r2SCAN+rVV10 gives Ag₃Au₂ [C2/m] a mass density of 13.99 g/cc, a ΔE vs. competing phases of 3 meV per atom, a cohesive energy of 3.49 eV atom⁻¹ and a total density of states (TDOS) at E_F of 0.25 per eV per atom.
r2SCAN+rVV10 gives TaGeAs [P4/nmm] a mass density of 10.84 g/cc, a ΔE vs. competing phases of 16 meV per atom, a cohesive energy of 5.58 eV atom⁻¹ and a total density of states (TDOS) at E_F of 0.26 per eV per atom.
r²SCAN gives Mg₂ZrO₄ [Imma] a mass density of 4.09 g/cc, a ΔE vs. competing phases of 84 meV per atom and a cohesive energy of 6.14 eV atom⁻¹.
GGA-PBEsol predicts that SrBi₂O₆ [P3̄1m] has a mass density of 6.96 g/cc and a ΔE vs. competing phases of 25 meV per atom.
r²SCAN gives Hf3Pd3Al2 [C2/m] a mass density of 10.67 g/cc, a ΔE vs. competing phases of 106 meV per atom, a cohesive energy of 5.50 eV atom⁻¹ and a total density of states (TDOS) at E_F of 0.59 per eV per atom.
r2SCAN+rVV10 gives Sr₁₆Zn₁₆BBi₃₂ [P4/mmm] (spin-unpolarized) a mass density of 8.06 g/cc, a cohesive energy of 2.73 eV atom⁻¹ and a total density of states (TDOS) at E_F of 0.179 per eV per atom.
r²SCAN predicts that Pr₂₄Mg₇Bi [P4/mmm] has a mass density of 6.01 g/cc, a ΔE vs. competing phases of 51 meV per atom and a total density of states (TDOS) at E_F of 1.10 per eV per atom.
r2SCAN+rVV10 gives BaPt₂ [Fd3̄m] a mass density of 13.95 g/cc, a ΔE vs. competing phases of -79 meV per atom, a cohesive energy of 5.65 eV atom⁻¹ and a total density of states (TDOS) at E_F of 0.46 per eV per atom.